Within DFT (r2SCAN), Ti₅MoSb₂ (titanium molybdenum antimonide) (I4/mcm) is found to have a formation energy of -0.38 eV/atom.

KSc2InS4 (P2/m) was studied in HSEsol, where its formation energy equals -1.73 eV/atom.

Within DFT (r2SCAN), BaGaPbH (barium gallium lead hydride) (P3m1) is found to have a formation energy of -0.56 eV/atom.

Na3InS3 (C2/c) was studied in r²SCAN+rVV10, where its formation energy equals -1.18 eV/atom.

AlLi₃O₅Si (Pna2₁) was studied in DFT (r2SCAN), where its formation energy equals -2.84 eV/atom.

Within r²SCAN+U, Nd₄Fe₃O₁₂ (neodymium iron oxide) (R-3) is found to have a formation energy of -2.65 eV/atom.

VO (R3m) was studied in r²SCAN+U, where its formation energy equals -2.06 eV/atom. In the lab, VO (face-centred cubic, Fm-3m) shows a formation enthalpy of -431.8 kJ/mol (298 K).

Cs2SnF6 (Fm-3m) was studied in DFT (PBE), where its formation energy equals -2.75 eV/atom.

Within r²SCAN+rVV10, CoFe₂Se₄ (cobalt iron selenide) (I-4) is found to have a formation energy of -0.28 eV/atom.

LiScZr₂O₆ (lithium scandium zirconium oxide) (Pmc2₁) was studied in DFT (r2SCAN), where its formation energy equals -3.49 eV/atom.

SrLaTiO₄ (strontium lanthanum titanium oxide) (I4mm) was studied in DFT (r2SCAN), where its formation energy equals -3.37 eV/atom.

Within DFT (r2SCAN), LaO₆SrTaZn (F-43m) is found to have a formation energy of -3.03 eV/atom.

Cs₂SrPbI₆ (cesium strontium lead iodide) (P4/mmm) was studied in HSEsol, where its formation energy equals -1.43 eV/atom.

Within r²SCAN+rVV10, BrClInTl (P2₁/m) is found to have a formation energy of -0.97 eV/atom.

CuGaGeS₄ (I-4) was studied in DFT (r2SCAN), where its formation energy equals -0.58 eV/atom.

Within r²SCAN+rVV10, Hg₃I₃P (Pm) is found to have a formation energy of -0.22 eV/atom.

ScNi₃N (scandium nickel nitride) (Pm-3m) was studied in DFT (r2SCAN), where its formation energy equals -0.32 eV/atom.

Within DFT (r2SCAN), A-type neodymium sesquioxide is found to have a formation energy of -3.63 eV/atom. Experiment gives it a formation enthalpy of -1809 kJ/mol (A-type, 298 K).

Within r²SCAN+U, ThV₂O₇ (thorium vanadium oxide) (P6₃/mmc) is found to have a formation energy of -2.92 eV/atom.

LuAcWO₆ (lutetium actinium tungsten oxide) (P-31c) was studied in DFT (r2SCAN), where its formation energy equals -3.23 eV/atom.

Co₅Pd₄H (cobalt palladium hydride) (I4/mmm) was studied in DFT (r2SCAN), where its formation energy equals 0.05 eV/atom.

Within r²SCAN+rVV10, Be₃N₃Sb (P-3) is found to have a formation energy of -0.64 eV/atom.

Within DFT (PBE), elemental selenium (C2/c) is found to have a formation energy of 0.12 eV/atom. In experiments on Se (amorphous), the formation enthalpy is 5 kJ/mol (relative to trigonal Se).

LiTaMoO₆ (lithium tantalum molybdenum oxide) (P2₁2₁2) was studied in r²SCAN+rVV10, where its formation energy equals -2.59 eV/atom.

Mg₂Ta₇H₁₁ (magnesium tantalum hydride) (C2) was studied in DFT (r2SCAN), where its formation energy equals -0.19 eV/atom.

F₆Fe₂NiO (C2/c) was studied in r²SCAN+U, where its formation energy equals -2.33 eV/atom.

Within DFT (PBEsol), V₂Fe₃In intermetallic (P-3m1) is found to have a formation energy of -0.05 eV/atom.

Within DFT (r2SCAN), K₄Na₂Ir₂O₇ (potassium sodium iridium oxide) (C2/m) is found to have a formation energy of -1.36 eV/atom.

Within DFT (r2SCAN), NiMnO₃ (nickel manganese oxide) (R3c) is found to have a formation energy of -1.68 eV/atom.

InAs (P63/mmc) was studied in DFT (PBE), where its formation energy equals 0.00 eV/atom. Experimentally, InAs (ZnS type, F-43m) has a formation enthalpy of -57.7 kJ/mol (298 K).

Within DFT (r2SCAN), sodium triborate (Cc) is found to have a formation energy of -2.51 eV/atom. Experimentally, Na2B6O10 (phase not stated) has a formation enthalpy of -4580.6 kJ/mol.

PoSeS (Cm) was studied in r²SCAN+D4, where its formation energy equals -0.02 eV/atom.